First-principles data

ordered Ti<sub>2</sub>In<sub>0.5</sub>Al<sub>0.5</sub>N [Pmmn] / DFT (r2SCAN) / magnetic moment 0.00 μB per atom
CaAl<sub>2</sub>Te<sub>4</sub> [R-3m] / r2SCAN+rVV10 / magnetic moment 0.00 μB per atom
MgSnAs<sub>2</sub> [P-4m2] / r2SCANh / magnetic moment 0.00 μB per atom
TiMo<sub>3</sub>C<sub>3</sub> [Pmma] / DFT (r2SCAN) / magnetic moment 0.00 μB per atom
CaFe<sub>2</sub>Ni<sub>3</sub> [P6/mmm] / DFT (r2SCAN) / magnetic moment 1.25 μB per atom
ScWB<sub>3</sub> [Cmcm] / DFT (r2SCAN) / magnetic moment 0.00 μB per atom
Zn5Ni24MnO30 [C2/m] / r2SCAN+U / magnetic moment 0.00 μB per atom
Na2BaBi3TcO13 [P-3] / vdW-DF-cx / magnetic moment 0.00 μB per atom
PbCd7Be8Te16 [P-4] / r2SCAN+rVV10 / magnetic moment 0.00 μB per atom
Sc<sub>6</sub>Hf<sub>2</sub>N<sub>7</sub> [P-3m1] / DFT (PBEsol) / magnetic moment 0.00 μB per atom
Y<sub>2</sub>IrO<sub>6</sub> [P4<sub>2</sub>/mnm] / DFT (r2SCAN) / magnetic moment 0.00 μB per atom
Mg<sub>5</sub>Al<sub>3</sub> [P6<sub>3</sub>/mcm] / DFT (r2SCAN) / magnetic moment 0.00 μB per atom
TlGa<sub>3</sub>F<sub>12</sub> [R-3m] / DFT (r2SCAN) / magnetic moment 0.00 μB per atom
K<sub>2</sub>Zn<sub>3</sub>Bi<sub>3</sub> [P6<sub>3</sub>/mcm] / r2SCAN+rVV10 / magnetic moment 0.05 μB per atom
wurtzite CoO [P63mc] / r2SCAN+U / magnetic moment 0.00 μB per atom
NaBa<sub>5</sub>(BO<sub>3</sub>)<sub>3</sub>Te [I4/mcm] / hybrid DFT (HSE06) / magnetic moment 0.00 μB per atom
AgMgZnAlTe4 [I-4] / DFT (r2SCAN) / magnetic moment 0.00 μB per atom
La<sub>3</sub>GaC [Pnma] / DFT (r2SCAN) / magnetic moment 0.00 μB per atom
Na<sub>2</sub>CdGeO<sub>4</sub> [Pc] / DFT (r2SCAN) / magnetic moment 0.00 μB per atom
ScFeP [P-62m] / DFT (r2SCAN) / magnetic moment 0.16 μB per atom
Li<sub>6</sub>Mg<sub>5</sub>Ni<sub>14</sub>Cu<sub>4</sub>Bi<sub>16</sub> [R-3m] / DFT (r2SCAN) / magnetic moment 0.00 μB per atom
ScWC [Imma] / DFT (PBEsol) / magnetic moment 0.00 μB per atom
P<sub>2</sub>S<sub>7</sub> [P-1] / r2SCAN+D4 / magnetic moment 0.00 μB per atom
Sr<sub>2</sub>TeF<sub>2</sub> [P-3m1] / r2SCAN+rVV10 / magnetic moment 0.00 μB per atom
Sr<sub>6</sub>Pb<sub>7</sub>Mn<sub>13</sub>O<sub>39</sub> [P1] / hybrid DFT (HSE06) (remark: the magnetic order is undecided) / magnetic moment 0.05 μB per atom
ordered Cs<sub>2</sub>Mg<sub>0.75</sub>Cd<sub>2.25</sub>TeS<sub>3</sub> [Pc] / r2SCAN+rVV10 / magnetic moment 0.00 μB per atom
CuMgAsO<sub>4</sub> [Cmcm] / DFT (r2SCAN) / magnetic moment 0.00 μB per atom
K<sub>3</sub>Sr<sub>2</sub>NbO<sub>6</sub> [Fddd] / DFT (r2SCAN) / magnetic moment 0.00 μB per atom
HfGe<sub>2</sub>O<sub>6</sub> [P4<sub>2</sub>/mnm] / DFT (r2SCAN) / magnetic moment 0.00 μB per atom
PdPt<sub>3</sub>As<sub>5</sub>P<sub>3</sub> [R3] / DFT (r2SCAN) / magnetic moment 0.00 μB per atom
Au<sub>4</sub>Ge<sub>3</sub>P<sub>5</sub> [Pc] / DFT (r2SCAN) / magnetic moment 0.00 μB per atom
CsNi3FeO8 [R-3m] / r2SCAN+U / magnetic moment 0.00 μB per atom